DFT results

| crystal | case | functional | remark | result |
|---|---|---|---|---|
| low-k organosilicate glass (SiCOH) with a 2:3 CH3:Si ratio (Si₂₇C₁₈O₄₅H₅₄ supercell) | one Cl2 molecule, at one cell's bottleneck, centred 1.96 Å from the nearest atom of the undisturbed glass, closest contact Cl to H 2.62 Å | rev-vdW-DF2 on r²SCAN+rVV10 geometries | not checked against measurements; the glass is a bond-switching model; for the intact gas, which may also react with the glass; a lower path may be missing | permeation barrier (highest point on the lowest-barrier path through the glass, relative to the free gas) 0.24 eV; diffusion barrier (highest point on the lowest-barrier path through the glass, relative to the lowest-energy site) 0.66 eV |
| amorphous SiOCN containing 11 atomic percent hydrogen (modeled as Si₄₀O₄₀N₁₈C₁₀H₁₄) | one N2 molecule, at one cell's bottleneck, in a ring of 8 Si, 1 C, 2 N and 5 O atoms, centred 2.14 Å from the nearest atom of the undisturbed glass, closest contact N to H 2.38 Å | r²SCAN+rVV10 | not checked against measurements; the glass is a bond-switching model; for the intact gas, which may also react with the glass | permeation barrier (highest point on the lowest-barrier path through the glass, relative to the free gas) 0.29 eV; diffusion barrier (highest point on the lowest-barrier path through the glass, relative to the lowest-energy site) 0.57 eV; zero-point vibrational energy correction to the permeation barrier height 0.05 eV |
| carbon-doped oxide (SiCOH) with one CH3 for every three Si (amorphous Si₃₀C₁₀O₅₅H₃₀ model) | one NH3 molecule | r²SCAN on r²SCAN+rVV10 geometries | not checked against measurements; the glass is a bond-switching model; in some cells what the saddle joins is unconfirmed, or a lower path may be missing, or the top is approximate, as no saddle converged | energy barrier for permeation from the gas phase to the highest saddle point on the most favourable path through the glass, median across 5 simulation cells 0.46 eV; median diffusion activation energy ED (5 cells, maximum along the most favourable pathway through the glass, measured from the most stable site) 0.77 eV |
| non-crystalline ZrO₂ | one He atom, at one cell's bottleneck, in a ring of 4 Zr and 4 O atoms, centred 1.55 Å from the nearest atom of the undisturbed glass, closest contact He to O 2.03 Å | r²SCAN+rVV10 | not checked against measurements; a learned potential made the glass; bonds of the glass change | permeation barrier (highest point on the lowest-barrier path through the glass, relative to the free gas) 1.77 eV; diffusion barrier (highest point on the lowest-barrier path through the glass, relative to the lowest-energy site) 1.44 eV; zero-point vibrational energy correction to the permeation barrier height 0.07 eV |
| OSG network (SiCOH) of composition Si₃₂C₁₆O₄₈H₃₂ whose bridging units are 25% CH₂ | one CO2 molecule, at one cell's bottleneck, in a ring of 7 Si and 7 O atoms, centred 2.45 Å from the nearest atom of the undisturbed glass, closest contact O to H 2.58 Å | r²SCAN on r²SCAN+rVV10 geometries | not checked against measurements; the glass is a bond-switching model | permeation barrier (highest point on the lowest-barrier path through the glass, relative to the free gas) 0.39 eV; diffusion barrier (highest point on the lowest-barrier path through the glass, relative to the lowest-energy site) 0.56 eV |
| non-crystalline SiO₂ | one CH4 molecule | rev-vdW-DF2 on r²SCAN+rVV10 geometries | not checked against measurements; a learned potential made the glass | energy barrier for permeation from the gas phase to the highest saddle point on the most favourable path through the glass, median across 5 simulation cells 1.53 eV; median diffusion activation energy ED (5 cells, maximum along the most favourable pathway through the glass, measured from the most stable site) 1.73 eV |
| non-crystalline silicon oxycarbide containing 9 atom % C but no H (simulation cell Si₄₂C₁₀O₆₄) | one NH3 molecule, at one cell's bottleneck, in a ring of 9 Si, 2 C and 7 O atoms, centred 1.57 Å from the nearest atom of the undisturbed glass, closest contact H to O 1.70 Å | r²SCAN on r²SCAN+rVV10 geometries | not checked against measurements; the glass is a bond-switching model; for the intact gas, which may also react with the glass | permeation barrier (highest point on the lowest-barrier path through the glass, relative to the free gas) 2.05 eV; diffusion barrier (highest point on the lowest-barrier path through the glass, relative to the lowest-energy site) 2.69 eV |
| amorphous SiBCN containing 8 atomic percent hydrogen (modeled as Si₂₈B₂₄N₅₄C₈H₁₀) | one CO molecule, at one cell's bottleneck, in a ring of 7 Si, 2 B and 9 N atoms, centred 1.65 Å from the nearest atom of the undisturbed glass, closest contact C to H 1.93 Å | r²SCAN+rVV10 | not checked against measurements; the glass is a bond-switching model; for the intact gas, which may also react with the glass | permeation barrier (highest point on the lowest-barrier path through the glass, relative to the free gas) 0.54 eV; diffusion barrier (highest point on the lowest-barrier path through the glass, relative to the lowest-energy site) 0.99 eV; zero-point vibrational energy correction to the permeation barrier height 0.05 eV |
| non-crystalline Al₂SiO₅ | one H2O molecule, at one cell's bottleneck, in a ring of 6 Al, 3 Si and 9 O atoms, centred 1.45 Å from the nearest atom of the undisturbed glass, closest contact H to O 1.65 Å | r²SCAN+rVV10 | not checked against measurements; a learned potential made the glass; bonds of the glass change; for the intact gas, which may also react with the glass; one of the path's saddles is unconfirmed, so the barrier may be too low; a lower path may be missing | permeation barrier (highest point on the lowest-barrier path through the glass, relative to the free gas) 0.81 eV; diffusion barrier (highest point on the lowest-barrier path through the glass, relative to the lowest-energy site) 2.07 eV; zero-point vibrational energy correction to the permeation barrier height 0.12 eV |
| amorphous Si2N2O | one Kr atom, at one cell's bottleneck, in a ring of 6 Si, 3 N and 3 O atoms, centred 1.46 Å from the nearest atom of the undisturbed glass, closest contact Kr to Si 2.24 Å | r²SCAN+rVV10 | not checked against measurements; a learned potential made the glass; bonds of the glass change | permeation barrier (highest point on the lowest-barrier path through the glass, relative to the free gas) 7.53 eV; zero-point vibrational energy correction to the permeation barrier height 0.03 eV |
| B-doped silica glass with B/Si = 4/15 (simulated as Si₃₀B₈O₇₂) | one H2 molecule, at one cell's bottleneck, in a ring of 8 Si and 8 O atoms, centred 2.09 Å from the nearest atom of the undisturbed glass, closest contact H to O 2.41 Å | r²SCAN on r²SCAN+rVV10 geometries | not checked against measurements; the glass is a bond-switching model | permeation barrier (highest point on the lowest-barrier path through the glass, relative to the free gas) 0.36 eV; diffusion barrier (highest point on the lowest-barrier path through the glass, relative to the lowest-energy site) 0.39 eV |
| hydrogenated amorphous silicon carbonitride (SiCN:H) with 39% H (modelled as Si36N22C28H54) | one N2 molecule, at one cell's bottleneck, in a ring of 12 Si, 5 C and 7 N atoms, centred 1.42 Å from the nearest atom of the undisturbed glass, closest contact N to H 2.06 Å | r²SCAN+rVV10 | not checked against measurements; the glass is a bond-switching model | permeation barrier (highest point on the lowest-barrier path through the glass, relative to the free gas) 1.44 eV; diffusion barrier (highest point on the lowest-barrier path through the glass, relative to the lowest-energy site) 1.74 eV; zero-point vibrational energy correction to the permeation barrier height 0.06 eV |